Simulation summary

Calculations on a neutral interstitial H atom (H_{i}) in 1T-TiSe2 (27-atom cell, Ti-rich growth conditions) with PBE+D3(BJ) yield an energy of formation of 0.74 eV.
With PET-OMAD-S (machine-learned potential), we obtain for a neutral B monovacancy (V_{B}) in lanthanum iridium boride LaIr3B2 (P6/mmm) (36-atom supercell, elemental reference states) an energy of formation of 0.51 eV.
Calculations on a neutral Ru antisite on the Cu site (Ru_{Cu}) in RuCuAl4 intermetallic (R-3m) (24-atom supercell, elemental reference states) with LAK (remark: doubtful: it includes the strain energy of another functional's geometry) yield an energy of formation of -0.36 eV.
With PBE+D3(BJ), we obtain for a neutral Nb monovacancy (V_{Nb}) in niobium tungsten selenide NbWSe4 (Pmmn) (24-atom supercell, elemental reference states) an energy of formation of 5.10 eV.
With PBE+D3(BJ), we obtain for a neutral Nb monovacancy (V_{Nb}) (next to 6 S) in NbSSe (P-6m2) (24-atom supercell, elemental reference states) an energy of formation of 5.79 eV.
With r2SCAN, we obtain for a neutral Ti monovacancy (V_{Ti}) in normal spinel Mg2TiO4 (28-atom supercell, elemental reference states) (remark: doubtful: it includes the strain energy of another functional's geometry) an energy of formation of 17.14 eV.
With LAK, we obtain for a neutral Cl antisite on the I site (Cl_{I}) (3-fold site) in KICl2 (P21/c) (32-atom supercell, elemental reference states) (remark: doubtful: it includes the strain energy of another functional's geometry) an energy of formation of 0.63 eV.
Calculations on a neutral Nb antisite on the In site (Nb_{In}) in ordered Nb3Al0.5In0.5 (Pm-3) (32-atom supercell, elemental reference states) with PBEsol yield an energy of formation of -0.20 eV.
With LDA, we obtain for a neutral Cu monovacancy (V_{Cu}) (site 1 of 6) in Cu6SeS5 (P3m1) (36-atom supercell, elemental reference states) (remark: doubtful: it includes the strain energy of another functional's geometry) an energy of formation of 1.01 eV.
Calculations on a neutral Fe monovacancy (V_{Fe}) in sodium iron nitride NaFeN (Cmc21) (biaxial ε_∥ = -1%, (10-10) plane in the ordered lattice's basis, cell size 24 atoms, μ_i at pure-element values) with PBE (remark: doubtful) yield an energy of formation of 1.62 eV.
With MACE-MPA-0 (machine-learned potential), we obtain for a neutral Ti-on-Pb antisite in Pb2TiNbO6 (P4/mmm) (30-atom cell, from the pure elements) an energy of formation of -1.60 eV.
Calculations on a neutral Co antisite on the Ru site (Co_{Ru}) in Ru2CoNiAl4 intermetallic (R-3m) (32-atom supercell, elemental reference states) with PET-OMat-S (machine-learned potential) yield an energy of formation of 0.30 eV.
With r2SCAN, we obtain for a neutral Cd monovacancy (V_{Cd}) (site 2 of 2) in ordered Cd0.75Zn0.25S (P-42m) (in-plane strain: -0.5% biaxial, plane: (001), cell size: 32 atoms, μ_i = μ_i(pure element)) an energy of formation of 4.40 eV.
Calculations on a neutral W monovacancy (V_{W}) in ordered W0.5Mo0.5S0.5Te1.5 (P3m1) (24-atom supercell, elemental reference states) with rev-vdW-DF2 yield an energy of formation of 3.02 eV.
Calculations on a neutral Ag antisite on the Zr site (Ag_{Zr}) in ZrAg intermetallic (R-3m) (32-atom cell, Zr-rich growth conditions) with LDA (remark: doubtful: it includes the strain energy of another functional's geometry) yield an energy of formation of 0.04 eV.
With WC, we obtain for a neutral C interstitial in δ-TiH2 (Fm-3m) (48-atom cell, Ti-rich) (remark: doubtful: it includes the strain energy of another functional's geometry) an energy of formation of 1.71 eV.
Calculations on a neutral Cu-on-Tl antisite in Cu2TlTe2 (I4/mmm) (25-atom cell, from the pure elements) with rSCAN (remark: doubtful: it includes the strain energy of another functional's geometry) yield an energy of formation of 1.52 eV.
With MACE-MPA-0+D3(BJ) (machine-learned potential), we obtain for a neutral Se monovacancy (V_{Se}) (site 2 of 2) in 3R-GaSe (52-atom cell, Se-rich growth conditions) an energy of formation of 2.64 eV.
With PBE+D3(BJ), we obtain for a neutral interstitial Cu atom (Cu_{i}) in wurtzite BP (P63mc) (36-atom cell, P-rich growth conditions) (remark: doubtful: it includes the strain energy of another functional's geometry) an energy of formation of 4.63 eV.
With PBE, we obtain for a neutral Pb antisite on the Se site (Pb_{Se}) in rock-salt PbSe (32-atom cell, Se-rich growth conditions) an energy of formation of 3.75 eV.
Calculations on a neutral S monovacancy (V_{S}) in MgGeCS (Pmm2) (32-atom supercell, elemental reference states) with PBE (remark: doubtful: it includes the strain energy of another functional's geometry) yield an energy of formation of 2.26 eV.
With LDA, we obtain for a neutral H vacancy (1-fold site) in CsH2PO4 (P21/m) (32-atom cell, from the pure elements) an energy of formation of 3.68 eV.
With PBEsol, we obtain for a neutral Ga vacancy (site 2 of 5) in Ga5AlN6 (Cm) (36-atom cell, from the pure elements) an energy of formation of 7.59 eV.
Calculations on a neutral Al monovacancy (V_{Al}) (site 4 of 4) in ordered AlAs0.75Sb0.25 (Cm) (biaxial ε_∥ = +1.2%, (10-10) plane in the ordered lattice's basis, cell size 32 atoms, μ_i at pure-element values) with MACE-MPA-0 (machine-learned potential) yield an energy of formation of 2.38 eV.